Computed values

r2SCAN run on ordered Hf0.5Zr0.5O2 in Cmmm, Ag_i finished: Bader charge of the Ag atom in charge state +3 = 1.08 e, Bader charge of the Ag atom in charge state +2 = 0.83 e, Bader charge of the Ag atom in charge state +1 = 0.51 e, Bader charge of the Ag atom in charge state -1 = -0.23 e